RPBE predicts that B at the Σ13 (431)[-111] STGB in bcc Mo (area per solute atom of 1.01 nm²) (remark: the same calculation in r2SCAN missed its lab check) has a min E_seg vs. interstitial solute in bulk Mo (E_seg < 0: segregation favored) of -2.35 eV.
r²SCAN predicts that interfacial C in the Mo(110)/N-TiN(111) coincidence interface (N-terminated TiN) (interfacial solute density of one atom per 0.98 nm², 14:13 surface cells in coincidence at 0.8°, TiN side strained by 0.2% and -2.7%) (remark: not checked against measurements; an idealized interface, with no sites tried inside the TiN) has a min E_seg vs. interstitial solute in bulk Mo (E_seg < 0: segregation favored) of -1.72 eV.